Formula; Symmetry; Theory; Formation energy [eV/atom]
barium chromate(V) (Ba₃Cr₂O₈); R-3m; PBE+D3; -2.58